Neutral Xe_i in tetragonal CaScSb (P4/nmm, tetragonal) (calculated in a cell of 24 atoms) was studied in WC, where its DOS within ~0.4 eV of EF equals 0.957 states/eV per atom. Within AM05, neutral Ta_Mo (next to 4 Mo and 4 Ta) in orthorhombic ordered Ta0.5Nb0.5Mo (Pmmm, orthorhombic) (calculated in a cell of 32 atoms) is found to have a DOS within ~0.4 eV of EF of 0.748 states/eV per atom. Within optB88-vdW, neutral Vac_Al in hexagonal MgV4AlC2 (P-6m2, hexagonal) (calculated in a cell of 32 atoms) is found to have a DOS within ~0.4 eV of EF of 0.726 states/eV per atom. orthorhombic Mg3Pd3Ga2 (Cmcm, orthorhombic) was studied in r2SCAN-L, where its DOS within ~0.4 eV of EF equals 0.350 states/eV per atom. Within AM05, Au2Zn2Al (P2/c) is found to have a DOS within ~0.4 eV of EF of 0.282 states/eV per atom. Within WC, Pd_Pt (next to 4 Pt and 8 Ti) in orthorhombic Ti5Pt3 (Cmmm, orthorhombic) (1/12 substitution) is found to have a DOS within ~0.4 eV of EF of 1.315 states/eV per atom. Within SCAN+rVV10, trigonal Ti3FeS6 (P-31c, trigonal) is found to have a DOS within ~0.4 eV of EF of 0.468 states/eV per atom, a spin polarisation near the Fermi level of -39.87 % and a largest atomic spin magnetic moment of 3.391 μ_B. Ag_Mg in trigonal Mg2ScPd2 (P-3m1, trigonal) (1/12 substitution) was studied in r2SCAN+SOC, where its DOS within ~0.4 eV of EF equals 0.507 states/eV per atom. Within optPBE-vdW, Nb_Cr in hexagonal CrFeAs (P-62m, hexagonal) (1/9 substitution) (remark: not the ground state) is found to have a DOS within ~0.4 eV of EF of 1.000 states/eV per atom, a spin polarisation near the Fermi level of 18.77 %, a net spin magnetization integrated over the cell of 14.13 μ_B and a largest atomic spin magnetic moment of 2.040 μ_B. Within HSE06, Cu_Mo in AlB2-type molybdenum diboride (25% Cu substitution) is found to have a DOS within ~0.4 eV of EF of 0.319 states/eV per atom. Within r2SCAN+SOC, Zn substituting for In in Zr6PdIn (Pm-3) (1 in 4) is found to have a DOS within ~0.4 eV of EF of 1.038 states/eV per atom. Within HSE06, a neutral Al vacancy in YAlGe (I4/mmm) (30-atom cell) is found to have a DOS within ~0.4 eV of EF of 0.303 states/eV per atom. Ge substituting for Al (next to 6 Al and 6 Ta) in TiTa5Al2C4 (P3m1) (1 in 8) was studied in HSE12, where its DOS within ~0.4 eV of EF equals 0.190 states/eV per atom. Ge substituting for Pt in fluorite-type PtAl2 (Fm-3m) (1 in 16) was studied in HSE06, where its DOS within ~0.4 eV of EF equals 0.312 states/eV per atom. Sc_Y in hexagonal Y2IrAl3 (P63/mmc, hexagonal) (1/12 substitution) was studied in optB88-vdW, where its DOS within ~0.4 eV of EF equals 0.588 states/eV per atom. In_Mo in perovskite CaMoO3 (1/8 substitution) was studied in PBEsol, where its DOS within ~0.4 eV of EF equals 0.442 states/eV per atom.